DFT results

r2SCAN+rVV10 gives NbI2Br [C2/m] a net spin moment of 0.00 μB per atom.
r2SCAN+U predicts that RaMnO3 [P6_3/mmc] has a net spin moment of 0.00 μB per atom.